Calculated properties

| compound | space group | system | functional | remark | result |
|---|---|---|---|---|---|
| WMoS2Se2 | P-6m2, no. 187 | tungsten-site niobium, 1 in 4 | PBE+D3(BJ) | - | substitutional energy -0.63 eV |
| WMoSe4 | P-6m2, no. 187 | tungsten-site antimony, under +2.4% of biaxial strain in the (0001) plane, 1 in 4 | HSE06 | doubtful: the step to a band edge, which was taken from another method's bands, may not hold here | calculated occupied-unoccupied gap 0.000 eV |
| (010)-oriented MnP-type palladium monogermanide surface | Pnma, no. 62 | 8.9 Å film | PBE | - | calculated energy gap 0.00 eV |
| AgCuGa2Se4 | I-4, no. 82 | neutral silver vacancy, 32-atom cell, from the pure elements | PBEsol | - | energy of formation 0.48 eV |